{"compound": "Ba2Au4ZnGe3", "space_group": "P-4m2", "method": "r²SCAN", "electrons per atom (filled shells, Ge 4s)": 1.7, "band centre from the Fermi level (filled shells, Ge 4s) [eV]": -8.41, "electrons per atom (filled shells, Ge 4p)": 3.4, "band centre from the Fermi level (filled shells, Ge 4p) [eV]": -2.94}
{"compound": "Al7Te10", "space_group": "R32", "method": "HSE06", "calculated band gap [eV]": 2.12}
{"compound": "Ca2Ce3NpN6", "space_group": "C2/m", "method": "r²SCAN", "energy of formation [eV/atom]": -1.57}
{"compound": "Sr2MgPt3Sb4", "space_group": "P-4m2", "method": "r²SCAN", "permittivity at 633 nm (ε1)": 1.9, "permittivity at 633 nm (ε2)": 8.1}
{"compound": "YZn9Al2", "space_group": "I4_1/amd", "method": "r²SCAN", "nearest neighbours (Zn–Zn) [Å]": 2.53, "nearest neighbours (Zn–Al) [Å]": 2.59, "nearest neighbours (Y–Zn) [Å]": 3.24}
{"compound": "BaAg", "space_group": "Pnma", "method": "r²SCAN", "mean Bader basin volume (Ba) [Å³]": 34.0, "mean Bader basin volume (Ag) [Å³]": 38.2}
{"compound": "Na2BeTe2", "space_group": "Ibam", "method": "r2SCAN+rVV10 shifted to the HSE06 gap", "onset of direct absorption at 1 per μm [eV]": 3.29, "calculated onset above band gap [eV]": 0.30, "onset of direct absorption at 10 per μm [eV]": 3.78, "direct absorption at 589 nm [per μm]": 0.00, "efficiency of an ideal solar cell 0.5 μm thick by direct absorption [%]": 2.1}
{"compound": "KBa2UO5", "space_group": "Immm", "method": "r2SCAN+U", "electron mass (along b) [m_e]": 1.4, "electron mass (along c) [m_e]": 2.1, "electron mass (along a) [m_e]": 4.3}
{"compound": "SnSbAs", "space_group": "P3m1", "method": "r2SCAN+rVV10", "mean interband ε2 from 800 to 2500 nm": 60}
{"compound": "Tl2HfTe3O12", "space_group": "R-3m", "method": "r²SCAN", "mean electron mass [m_e]": 0.53}
{"compound": "GaGeAsS", "space_group": "P3m1", "method": "r2SCAN+rVV10", "calculated least direct gap slope with log volume [eV]": 4.30, "hydrostatic bulk modulus [GPa]": 25.0}
{"compound": "Ca2RhPd", "space_group": "P4/mmm", "method": "r²SCAN", "permittivity at 633 nm (ε1)": -10, "permittivity at 633 nm (ε2)": 11}